Computed values

At the rev-vdW-DF2//r²SCAN+rVV10 level, the reaction [C6H5O3P]H* + Hf(NMe2)4 → [C6H5O3P]Hf(NMe2)3* + HNMe2 (Hf(NMe2)4 = tetrakis(dimethylamido)hafnium) at a full inhibitor layer of phenylphosphonic acid (bound by PhPO3H2 + OH* → PC6H5O3* + H* + H2O; 3.3 per nm²) on amorphous HfO2 with 6.7 OH per nm² (1.19 nm² cell) (remark: not checked against measurements; one patch of a glass that a learned potential made; the top may be a constrained point on the way into the layer) shows an ETS − E(separated reactants) of 0.31 eV.